- an adatom of Co on free-standing monolayer 2H-WSe2: HSE06 (remark: such sites, shapes and spins missed their lab check) height of the Co atom above the outermost atomic plane (q = 0) 1.52 angstrom, Bader charge of the Co atom in charge state 0 0.32 e, net spin polarization N_↑ − N_↓ in the -1 charge state 2 μB, nearest-neighbour Co–Se distance in charge state -1 2.37 angstrom, height of the Co atom above the outermost atomic plane (q = -1) 1.39 angstrom, Bader charge of the Co atom in charge state -1 0.27 e